Simulation summary

Crystal	Functional	Remark	Result
ring-opening reaction of cyclo[C(O)CCHCHCHCCHCH]* to adsorbed CHCHCCHCHCHCCO over Rh(100)	harmonic transition-state theory on r2SCAN+rVV10//rev-vdW-DF2	the same calculation in rev-vdW-DF2 missed its lab check on barriers	log10 of the forward rate constant in s⁻¹ (200 °C) 4.1; log10 of the forward rate constant in s⁻¹ (300 °C) 5.8; log10 of the forward rate constant in s⁻¹ (400 °C) 6.9; log10 of the backward rate constant in s⁻¹ (300 °C) -5.8
reaction ZrCp2Cl2* + Si* → ZrCp2Cl* + SiCl* on Si-terminated ZrSi2(021) (axes c < a < b)	harmonic transition-state theory on RPBE//rev-vdW-DF2	the barrier may be far too high, as the path may not begin at the reactant's lowest pose	log10 of the forward rate constant in s⁻¹ (200 °C, per site at unit coverages) 7.0; log10 of the forward rate constant in s⁻¹ (300 °C, per site at unit coverages) 8.0; log10 of the forward rate constant in s⁻¹ (400 °C, per site at unit coverages) 8.6; log10 of the backward rate constant in s⁻¹ (300 °C, per site at unit coverages) 4.5